Simulation summary

Compound; Space group; Theory; Incompressibility [GPa]
Sr₃YFeO₆; R-3c; r2SCAN+U; 112